Ta8BP3 (space group P422) / SCAN+rVV10 (remark: doubtful: it includes the strain energy of another functional's geometry) / energy of mixing from Ta2B and Ta2P in the I4/mcm structure: -25.14 meV/atom
Ta4BP (space group I422) / SCAN+rVV10 (remark: doubtful: it includes the strain energy of another functional's geometry) / energy of mixing from Ta2B and Ta2P in the I4/mcm structure: -25.48 meV/atom